LiLa2RuO6 [P21/c] by PW91 => net moment 0.30 μB/atom
Ru2Sn3 [P-4c2] by DFT (PBEsol) => energy of formation -0.20 eV/atom
SrSnCSe [R3m, no. 160], at 2 GPa by r2SCAN meta-GGA => lattice constant a 4.112 Å, lattice constant c 22.45 Å, density 4.504 g/cm³, mean distance to the nearest neighbour 2.318 Å, mean distance from the Sr site to its 3 nearest neighbours 2.537 Å
RhCo3 [Cmmm, no. 65], (010)-plane biaxial strain: +1.6%, cell clamped out of plane by DFT (PBE) => density of states within about 0.2 eV of the Fermi level 1.353 states/eV per atom, spin polarisation near the Fermi level -61.19 %, largest spin moment on one atom 1.869 μB, mean in-plane stress, positive in tension 6.792 GPa
In2GeSiO7 [Cm] by SevenNet-0 (machine-learned potential) => lowest optical phonon at the zone centre (negative if imaginary) 93.99 cm⁻¹
Ba2LuMn3O7 [Pmmm] by PBE+U => volume 14.3 Å³/atom
Fe3Co [Pm-3m, no. 221], same cell size and shape as Fe3Pt by DFT (PBE) (remark: doubtful) => mean Fermi velocity 2.237 10⁵ m/s
La2PtIn5Ga5 [I-4m2, no. 119] by DFT (PBE) => density of states within about 0.4 eV of the Fermi level 0.365 states/eV per atom
GaAlSb2 [Pmn21, no. 31] by MACE-MPA-0+D3(BJ) (machine-learned potential) => lowest optical phonon at the zone centre (negative if imaginary) 52.19 cm⁻¹
MgCuSe2 [P3m1] by PW91 => density of states at the Fermi level 0.604 states/eV per atom, mean Fermi velocity 3.217 10⁵ m/s
YScIn2N4 [Fmmm, no. 69] by DFT (PBE) => longest distance from N to its first shell of neighbours 2.489 Å
CoCuSb6 [Pmn21, no. 31] by PBE+D3(BJ) => volume 22.5 Å³/atom